DFT results

Y₄Te₃SeF₄ (Cm, monoclinic) was studied in HSE06 (remark: doubtful: it includes the strain energy of another functional's geometry), where its mixing enthalpy with respect to R3̄m YSeF and R3̄m YTeF equals 6.497 meV/atom.